Calculated properties

Task: estimate the PET-OMat-S (machine-learned potential) result for MnCoP (Pnma).
Answer: formation energy -0.65 eV/atom

Task: estimate the PBEsol result for rhombohedral CdTiO3 (R32).
Answer: formation energy -2.28 eV/atom
When CdTiO3 (phase not stated) is measured, the formation enthalpy is -1231.8 kJ/mol, or -2.5535 eV/atom (298 K).